{"compound": "Sc4PS2", "space_group": "Cmcm", "method": "r²SCAN", "(ρλ)_max (worst transport axis) [×10⁻¹⁶ Ω m²]": 28.5}
{"compound": "Y₂ON", "space_group": "C2/c", "method": "r²SCAN", "(ρλ)_max (worst transport axis) [×10⁻¹⁶ Ω m²]": 16.0}
{"compound": "ordered Sc₂CTe₀.₅Se₀.₅", "space_group": "P-6m2", "method": "r²SCAN", "(ρλ)_max (worst transport axis) [×10⁻¹⁶ Ω m²]": 518}
{"compound": "Ga₂Au₇Ag", "space_group": "I4/mmm", "method": "r²SCAN", "(ρλ)_max (worst transport axis) [×10⁻¹⁶ Ω m²]": 11.1}
{"compound": "Ni8Pt2Si", "space_group": "C2/m", "method": "r²SCAN", "(ρλ)_max (worst transport axis) [×10⁻¹⁶ Ω m²]": 11.8, "current spin polarisation P [%]": 59}
{"compound": "AuAgPd₂", "space_group": "R3m", "method": "r²SCAN", "(ρλ)_max (worst transport axis) [×10⁻¹⁶ Ω m²]": 18.2}
{"compound": "Zn4Ga4Sn", "space_group": "C2/m", "method": "r²SCAN", "(ρλ)_max (worst transport axis) [×10⁻¹⁶ Ω m²]": 12.4}
{"compound": "Sn₅InTe₆", "space_group": "C2/m", "method": "r2SCAN+rVV10", "(ρλ)_max (worst transport axis) [×10⁻¹⁶ Ω m²]": 39.5}